First-principles data

We ran rSCAN on LiLaTe2 (R-3m) (remark: doubtful: it includes the strain energy of another functional's geometry) and found that its formation enthalpy is -1.59 eV/atom.
We ran PBEsol on SnGe2 (Pnnm) and found that its electronic DOS in a window of about ±0.2 eV centered on the Fermi energy is 0.494 states/eV per atom.
We ran r2SCAN on ScCo3Al2 (P4/mmm) and found that its volume is 12.4 Å3/atom.
We ran r2SCAN on Li2NaTaS4 (P-42m) (biaxial ε_∥ = +4.5%, (001) plane) and found that its E(ε) − E(0) is 10.93 meV atom⁻¹ and its mean biaxial stress (tension positive) is 1.116 GPa.
When Mg2CoZn2Cd (C2/m) is calculated with PET-OMat-S (machine-learned potential), the lowest ω_opt(Γ) (< 0 if imaginary) is 40.61 cm^-1.
We ran vdW-DF2 on MgZn2SSe2 (Cmc2_1) and found that its hole effective mass m_h* harmonically averaged over directions is 0.414 m₀.
When NaBrF2 (P63/mmc) (at 16 GPa) is calculated with r2SCAN, the volume is 13.8 Å3/atom.
When K2MgGeSe4 (I-42m) is calculated with RS-DDH, the theoretical direct gap E_g,dir is 3.482 eV.